clean (2 × 1) Si(001) surface, band of the bend of GeH bonded to three Si (2 modes per cell) at the reacting site after the step PH3(g) → PH2* + H* (at the two atoms of one dimer (bare Si and bare Ge)), 2.4 nm² supercell / DFT-PBEsol (remark: the product may have lower forms) / intensity-weighted mean harmonic frequency 544 cm⁻¹
SiMe3(NMe2) adsorbed on GaN(0001), with OH on three in four of the top Ga atoms and H2O on the rest, coverage 0.95 per nm², reacted: SiC5H16N (with H from the surface, unbound) / rev-vdW-DF2//r2SCAN+rVV10 (remark: not checked against measurements; the slab has an unscreened polarization field; the surface is metastable, as it has a lower form; other products may be lower) / reactive chemisorption energy, gas-phase reference (negative = exothermic) -0.78 eV